First-principles data

## Al5InGa2Sb2As6 (Pm)
MACE-MPA-0 (machine-learned potential) results
volume per atom: 25.6 Å³ per atom

## WTiN (#129)
r2SCAN results
electronic density of states near the Fermi level (within about 0.2 eV): 0.859 states/eV per atom

## 2H-tantalum(IV) sulfide (#194), at 3 GPa
PBE+rVV10L results
electronic density of states near the Fermi level (within about 0.2 eV): 0.749 states/eV per atom

## Al2GaInN4 (#111), -0.5% biaxial strain in the (001) plane
PBEsol results
lowest optical-branch frequency at the BZ center (negative for an imaginary mode): 153.6 cm^-1
average high-frequency dielectric constant: 5.692